compound  system  functional  remark  result
a-InGaZnO4 obtained at a quenching rate of 270 K ps⁻¹  Ga atom (neighbours O at 1.80, 1.83 and 1.90 Å; H at 1.64 Å; nearest metal Zn at 3.07 Å; 1.64 Å from the defect) at an O vacancy holding two H (charge +2; as one H on metal and a hydroxyl; the missing O was bonded to 2 Ga and 1 Zn; nearest metals Ga at 1.8 Å, Zn at 1.9 Å, Ga at 2.4 Å, In at 2.8 Å and Zn at 3.6 Å)  HSE06 ΔSCF on r2SCAN geometries  not checked against measurements; a learned potential made the glass; includes a lasting rearrangement of the glass; without the cell's charged background, about 0.2 eV higher per unit of positive charge  Ga 2p XPS binding energy shift vs. the mean over Ga atoms in the defect-free film 0.34 eV
β-Ga2O3  point defect Ga_i, charge +1, atom: Ga with 4 O at 1.79 to 1.93 Å, 2.7 Å from the defect  HSE06 ΔSCF on r2SCAN geometries  such values missed their lab check, which had only other elements  Ga 2p binding energy shift with respect to the corresponding site in the pristine bulk 0.53 eV; Ga 2p binding energy minus its site-averaged value in the defect-free lattice 0.58 eV
CuAu-type In0.5Ga0.5As  point defect Ti_Ga, In and Ga in alternate (001) planes (the real alloy is mostly random), charge +1, atom: Ga with 4 As at 2.46 to 2.51 Å, 4.2 Å from the defect  PBEsol ΔSCF on r2SCAN geometries  such values missed their lab check, which had only other elements; one k-point can split like atoms by about 0.3 eV  change in gallium 2p binding energy from its perfect-crystal value 0.19 eV
amorphous Ga-Zn mixed oxide with a molar Ga-to-Zn ratio of 5:1  Ga atom (with a share of the trapped electrons; neighbours O at 1.89, 1.98 and 2.05 Å; nearest metal Ga at 2.48 Å; 1.66 Å from the defect) at an O vacancy holding one H (charge -1; as H on metal; the missing O was bonded to 3 Ga; nearest metals Ga at 1.5 Å, Ga at 1.7 Å, Ga at 2.1 Å, Ga at 3.2 Å and Ga at 3.4 Å)  r2SCAN ΔSCF  not checked against measurements; a learned potential made the glass; metals trap two of the electrons, and in HSE06 such forms are almost never as stable as charge +1; without the cell's charged background, about 0.2 eV higher per unit of positive charge  Ga 2p XPS binding energy shift vs. the mean over Ga atoms in the defect-free film -0.69 eV
amorphous Ga-Zn mixed oxide with a molar Ga-to-Zn ratio of 2:1  Ga atom (with a share of the trapped electrons; neighbours O at 1.81, 1.93 and 1.99 Å; nearest metal Ga at 2.59 Å; 1.4 Å from the defect) at an O vacancy (charge 0; the missing O was bonded to 2 Ga and 2 Zn; nearest metals Ga at 1.4 Å, Ga at 1.6 Å, Zn at 2.1 Å, Zn at 2.6 Å and Ga at 3.4 Å)  HSE06 ΔSCF on r2SCAN geometries  not checked against measurements; a learned potential made the glass  Ga 2p XPS binding energy shift vs. the mean over Ga atoms in the defect-free film -0.38 eV
Si3N4 on the polar faces of GaN  Ga atom (bonded to 3 N at 1.94 to 2.09 Å and 1 Ga at 2.67 Å; 1.8 Å from the defect's centre; 0.7 Å into the GaN from the interface at the Ga face (0001) of GaN) at an N vacancy (charge -1; 1.4 Å into the GaN from the interface at the Ga face (0001) of GaN) in a stack  HSE06 ΔSCF  atoms' shifts narrowly missed their lab check; one small model of the interface  ΔEB(Ga 2p) relative to the same atom in the defect-free system -0.75 eV
amorphous In-Ga-Zn-O (In:Ga:Zn = 1:3:2)  Ga atom (neighbours O at 1.85, 1.86, 1.87 and 1.91 Å; nearest metal Zn at 2.88 Å; 2.62 Å from the defect) at an O vacancy (charge +2; the missing O was bonded to 3 Ga; nearest metals Ga at 2.3 Å, Ga at 2.6 Å, Ga at 2.8 Å, Ga at 2.8 Å and Zn at 2.9 Å)  HSE06 ΔSCF on r2SCAN geometries  not checked against measurements; a learned potential made the glass; without the cell's charged background, about 0.2 eV higher per unit of positive charge  Ga 2p XPS binding energy shift vs. the mean over Ga atoms in the defect-free film 0.46 eV
amorphous In-Ga-Zn oxide (In:Ga:Zn = 1:3:6)  Ga atom (with a share of the trapped electrons; neighbours O at 1.88, 1.88 and 1.91 Å; nearest metal Ga at 2.53 Å; 1.62 Å from the defect) at an O vacancy (charge 0; the missing O was bonded to 1 In, 2 Ga and 1 Zn; nearest metals Ga at 1.6 Å, Ga at 1.7 Å, Zn at 1.8 Å, In at 2.8 Å and Ga at 3.2 Å)  r2SCAN ΔSCF  not checked against measurements; a learned potential made the glass  Ga 2p XPS binding energy shift vs. the mean over Ga atoms in the defect-free film 0.10 eV
amorphous In-Ga-Zn-O (In:Ga:Zn = 4:1:1)  Ga atom (neighbours O at 1.87, 1.88, 1.90 and 1.98 Å; nearest metal Zn at 3.05 Å), defect-free, quenched sample 1  HSE06 ΔSCF on r2SCAN geometries  not checked against measurements; a learned potential made the glass  Ga 2p XPS binding energy shift vs. the mean over Ga atoms in the defect-free film 0.35 eV
GaN  O_N–H_i pair, charge 0, atom: Ga with 1 O at 1.92 Å and 3 N at 1.92 to 1.94 Å, 1.9 Å from the defect  r2SCAN ΔSCF  such values missed their lab check, which had only other elements  change in gallium 2p binding energy from its perfect-crystal value 0.32 eV; initial-state component of the gallium 2p XPS chemical shift, referenced to the defect-free host 0.25 eV; core-hole screening component of the gallium 2p XPS chemical shift vs. the defect-free crystal 0.07 eV
amorphous In-Ga-Zn-O (In:Ga:Zn = 2:3:1)  Ga atom (with a share of the trapped electrons; neighbours O at 1.87, 1.88 and 1.99 Å; nearest metal Ga at 2.65 Å; 2.61 Å from the defect) at an O vacancy holding one H (charge -1; as H on metal; the missing O was bonded to 1 In and 2 Ga; nearest metals Ga at 2.0 Å, In at 2.1 Å, Ga at 2.2 Å, Ga at 2.6 Å and Ga at 3.4 Å)  r2SCAN ΔSCF  not checked against measurements; a learned potential made the glass; it may ionize in a larger cell; metals trap two of the electrons, and in HSE06 such forms are almost never as stable as charge +1; without the cell's charged background, about 0.2 eV higher per unit of positive charge  Ga 2p XPS binding energy shift vs. the mean over Ga atoms in the defect-free film -0.91 eV
amorphous In-Ga-Zn-O (In:Ga:Zn = 1:4:1)  metal atom (of those within 4 Å) whose 1s level changes most at interstitial H (charge +1)  r2SCAN ΔSCF  not checked against measurements; a learned potential made the glass; without the cell's charged background, about 0.2 eV higher per unit of positive charge; some sites include a lasting rearrangement of the glass  ΔEB(Ga 2p) relative to the Ga average in the defect-free film (mean of 7 sites where the atom is Ga) 0.22 eV; Ga 2p XPS binding-energy shift from the element's average in the defect-free film (lowest of 7 sites occupied by Ga) -0.08 eV; Ga 2p core-level binding energy shift relative to the Ga average in the defect-free film (maximum over 7 sites where the atom is Ga) 0.45 eV